First-principles data

| Compound | System | Functional | Remark | Activation energy Ea (reference: reactants adsorbed separately) [eV] |
|---|---|---|---|---|
| ZrF2* + H* → ZrF* + HF* step on Al-terminated ZrAl3(110) with the D0₂₃ structure | - | RPBE//rev-vdW-DF2 | the saddle is only one stage's, and another may be higher; DFT didn't follow the whole path | 2.20 |
| reaction ScCp2Cl* + H* → ScCp2* + HCl* on Al/Sc-terminated Al3Sc(111) precovered with 10.3 H per nm² | supercell area of 2.03 nm² | r2SCAN+rVV10//rev-vdW-DF2 | the same calculation in rev-vdW-DF2 missed its lab check on clean surfaces' barriers; the saddle has no imaginary mode on a rigid slab | 2.05 |
| reaction Hf(CH3O)(MeCp)2(CH3)* + H* → Hf(CH3O)(MeCp)(CH3)* + MeCpH* on Si-terminated HfSi(210) (axes b < c < a) | MeCpH: 1-methylcyclopentadiene | r2SCAN+rVV10//rev-vdW-DF2 | the same calculation in rev-vdW-DF2 missed its lab check; the path may rise further; only an estimate, as no saddle converged | 1.74 |
| reaction Ta(CH3O)N* + H* → TaN* + CH3OH* on N-terminated ε-TaN(10-11) | - | rev-vdW-DF2 | this method missed its lab check; a much lower path may exist | 3.04 |